Compound & Case & Theory & Remark & Transition-state destabilisation relative to the clean surface, both energies referenced to the gas (positive = less stable) [eV] \\
\hline
the reaction CH3OH* → CH3O* + H* on Ru(0001) precovered with 3.1 Me-amd per nm² & 1.59 nm² cell, Me-amd: N,N'-dimethylacetamidinate & RPBE//rev-vdW-DF2 & it binds differently on the clean surface; the clean surface's cell may differ in width & 1.13 \\